{"formula": "Na3LiMn2Br4Cl4", "sg": "Pm", "xc": "DFT-r2SCAN", "Li–neighbour distance averaged over the 6 closest atoms [Å]": 2.682, "Na–neighbour distance averaged over the 6 closest atoms [Å]": 2.869}
{"formula": "Hg3SSe2", "sg": "Cc", "case": "(010) surface, d_slab = 12.8 Å", "xc": "HSEsol", "VBM depth below vacuum [eV]": 5.87}
{"formula": "YPd2Si2", "sg": "I4/mmm", "case": "(100) surface, d_slab = 10.2 Å", "xc": "SevenNet-0 (machine-learned potential)", "E_surf [J m-2]": 1.16}
{"formula": "BaCuSe2", "sg": "P4/nmm", "xc": "DFT-r2SCAN", "V/N [Å3/atom]": 25.6}
{"formula": "Ti2ZnN MAX phase", "case": "Au_Ti, 1/16 substitution", "xc": "DFT-r2SCAN", "density of states within about 0.4 eV of the Fermi energy [states/eV per atom]": 0.489}
{"formula": "KNa2", "sg": "P6_3/mmc", "case": "neutral Na_i, 36-atom supercell, K-rich conditions", "xc": "BLYP", "formation energy E_f [eV]": 0.66}
{"formula": "RhSnTe", "sg": "P2_1/c", "case": "(110) surface, d_slab = 8.8 Å", "xc": "DFT-HSE06", "VBM depth below vacuum [eV]": 5.03}
{"formula": "Sn5S8Se2", "sg": "C2/m", "xc": "PET-MAD-S 1.6+D3(BJ) (machine-learned potential)", "formation enthalpy [eV per atom]": -0.57}
{"formula": "Li4Ca3Si2N6", "sg": "C2/m", "case": "P_N (4-fold site), 1/12 substitution", "xc": "DFT-PBEsol", "energy of substitution [eV]": 1.68}
{"formula": "CsBiSTe", "sg": "R3m", "case": "neutral Va_S, 28-atom simulation cell, with respect to the elemental phases", "xc": "DFT-r2SCAN", "formation energy E_f [eV]": 2.55}
{"formula": "NbMo6", "sg": "R-3m", "case": "(0001) surface, d_slab = 12.7 Å", "xc": "DFT (LDA)", "work function φ [eV]": 3.82}
{"formula": "SrHgPb", "sg": "P63mc", "case": "(11-20) surface, 10.0 Å film", "xc": "mBEEF", "VBM depth below vacuum [eV]": 3.55}
{"formula": "In2AlPAs2", "sg": "P-3m1", "case": "(10-10) surface, d_slab = 13.4 Å", "xc": "mTASK", "remark": "doubtful", "work function φ [eV]": 4.49}
{"formula": "Bi4Sb2S2Te7", "sg": "P1", "case": "Sn_Bi (site 3 of 4), 1/8 substitution", "xc": "vdW-DF-cx", "remark": "doubtful: it includes the strain energy of another functional's geometry", "energy of substitution [eV]": 0.13}
{"formula": "PtCuAl4", "sg": "C2/m", "case": "(001) surface, 14.1 Å film", "xc": "SG4", "density of states within about 0.2 eV of the Fermi energy [states/eV per atom]": 0.387}
{"formula": "Sc6Ru5Sn", "sg": "Immm", "xc": "HSEsol", "calculated electronic band gap [eV]": 0.00}
{"formula": "EuCoGe3", "sg": "I4mm", "case": "Sb_Ge (6-fold site), 1/15 substitution", "xc": "DFT-PBEsol", "cell length a [Å]": 4.274, "cell length c [Å]": 9.828, "mean dopant-site bond length (CN = 2) [Å]": 2.421, "change in cell volume per atom [%]": 2.087}
{"formula": "In4AlAs2Sb3", "sg": "Imm2", "case": "(100) surface, d_slab = 6.6 Å", "xc": "DFT-HSE06", "calculated electronic band gap [eV]": 0.60}
{"formula": "Sr3SeS2", "sg": "P-3m1", "xc": "DFT-HSE06", "V/N [Å3/atom]": 28.6}
{"formula": "ZnAlPS", "sg": "R3m", "case": "(11-20) surface, d_slab = 17.2 Å", "xc": "DFT (LDA)", "VBM depth below vacuum [eV]": 5.96}
{"formula": "HfTeSe4", "sg": "P2/m", "case": "sheet, 3 layers", "xc": "DFT (LDA)", "CBM effective mass [m0]": 0.15}
{"formula": "Ba5Ca", "sg": "Amm2", "case": "neutral Ca_Ba (site 1 of 5), 36-atom supercell, Ca-rich conditions", "xc": "DFT-r2SCAN", "formation energy E_f [eV]": 0.15}
{"formula": "ScAsSe", "sg": "Pnma", "case": "(001) surface, d_slab = 4.5 Å", "xc": "DFT (LDA)", "remark": "doubtful: it includes the strain energy of another functional's geometry", "E_surf [J m-2]": 0.63}
{"formula": "MgScIr2Ga2", "case": "film, in (11-20) orientation,, ~9 Å thick", "xc": "vdW-DF-cx", "work function φ [eV]": 4.15}
{"formula": "Fe5CoNi4", "sg": "P4/m", "case": "(101) surface, d_slab = 8.9 Å", "xc": "DFT-PBEsol", "magnetization M [μB per atom]": 1.78}
{"formula": "Ga3Al2As3Sb2", "sg": "Imm2", "case": "neutral Va_Al (next to 2 As and 2 Sb), supercell of 30 atoms", "xc": "DFT-r2SCAN", "average outward breathing displacement of the defect's nearest neighbours [Å]": -0.260, "largest displacement of a host atom [Å]": 0.462}
{"formula": "La2Cr2CSi2", "sg": "I4/mmm", "case": "(100) surface, d_slab = 9.9 Å", "xc": "DFT-r2SCAN", "average nearest-neighbor distance ⟨dNN⟩ [Å]": 2.280, "extent of the slab's atomic coordinates along the surface normal [Å]": 8.376, "shortest interatomic distance [Å]": 1.853}
{"formula": "Ti2CuH2", "sg": "I4/mmm", "case": "(100) surface, d_slab = 6.2 Å", "xc": "HSEsol", "calculated electronic band gap [eV]": 0.00}
{"formula": "W3IrPtAl3", "sg": "P3", "xc": "PET-OMAD-S (machine-learned potential)", "compression modulus [GPa]": 225}
{"formula": "VTi3C3N", "sg": "R3m", "case": "(11-20) surface, d_slab = 6.0 Å", "xc": "DFT (LDA)", "remark": "doubtful: it includes the strain energy of another functional's geometry", "E_surf [J m-2]": 3.79}
{"formula": "Au6Zn8Ga", "sg": "R-3", "case": "(0001) surface, d_slab = 10.7 Å", "xc": "DFT (LDA)", "density of states within about 0.2 eV of the Fermi energy [states/eV per atom]": 0.371}
{"formula": "PdCuGa", "sg": "I4mm", "case": "(100) surface, 7.7 Å film", "xc": "DFT-r2SCAN", "density of states within about 0.2 eV of the Fermi energy [states/eV per atom]": 0.473}